* fcc lanthanum, neutral Vac_{La} defect, La-rich: r2SCAN unrelaxed E_form 1.54 eV
* Ba2CaPd3O6 in Fmmm, F_{O} defect, site 32p at 0.19 0.12 0.4, in the growth that favours it most: r2SCAN with HSE06 band edges (remark: further charges may be stable) formation energy (charge +1, Fermi level at VBM) 0.63 eV, formation energy (charge 0, Fermi level at VBM) 2.01 eV, formation energy (charge -1, Fermi level at VBM) 3.75 eV
* Ni2FePdO6 in R3, (01-12) surface plane, terminated by 2 O, with NiPd beneath: r2SCAN E_vac − EF 5.65 eV
* Pd2PtI6 in C2/m: r2SCAN+rVV10 exfoliation energy 17.4 meV Å⁻², exfoliation energy 125 meV atom⁻¹, monolayer ionization energy 5.60 eV
* c-silicon, Mg_{Si} defect: r2SCAN with HSE06 band edges (remark: further charges may be stable) ZPL (h⁺ capture at q = -1) 0.67 eV, relaxation energy for hole capture in charge state -1 0.11 eV, average phonon energy ⟨ħω⟩ for hole trapping at a defect of charge -1 41 meV, HR factor S, lower limit (h⁺ capture, charge state -1) 2.6, classical activation energy for non-radiative capture of a hole by the defect with charge -1 0.73 eV, luminescence peak if a centre of charge -1 captures a hole radiatively 0.56 eV
* monoclinic zirconia, (La_{Zr} + Sc_{Zr}) complex: r2SCAN (remark: the host may rearrange around La_Zr–Sc_Zr(0)) charge-state transition level (0/-2) referenced to the VBM 0.67 eV
* ferroelectric orthorhombic hafnium oxide, (Sr_{Hf} + Ti_{Hf}) complex: HSE06 (remark: the host may rearrange around Sr_Hf–Ti_Hf(+2); the host may rearrange around Sr_Hf(+2)) E_bind (energy cost of separating the pair) for Sr_{Hf}^•• + Ti_{Hf}^× → (Sr_{Hf}-Ti_{Hf})^•• 0.62 eV
* 4H-silicon carbide, (N_{C} + O_{C}) complex: HSE06 total spin moment for q = +3 0 μ_B, total spin moment for q = +2 1 μ_B, total spin moment for q = +1 0 μ_B, total spin moment for q = -1 0 μ_B
* cadmium formate dihydrate (C2H6CdO6) in P21/c, (010) surface plane, HO-terminated, with O beneath, from the bulk band edges: r2SCAN+rVV10 CBM depth below vacuum 2.05 eV
* Ti3Sn7O20 in Cmmm, Cr_{Sn} defect, site 4l at 0 0.5 0.1: HSE06 charge-state transition level (+1/0) referenced to the VBM 0.59 eV, charge-state transition level (+1/0) under the CBM 3.12 eV, charge-state transition level (0/-1) referenced to the VBM 1.24 eV, charge-state transition level (0/-1) under the CBM 2.46 eV
* Mn3Cr(PO4)6 in R3: r2SCAN energy above the hull (EAH) 61 meV atom⁻¹, cohesive energy of the solid 5.09 eV per atom, volumetric mass density 3.24 g/cc
* chekhovichite (Bi2Te2O5(TeO3)2), self-trapped electron: r2SCAN EST 0.90 eV, Ec − Et 2.83 eV, lattice distortion energy 1.93 eV, migration barrier 0.70 eV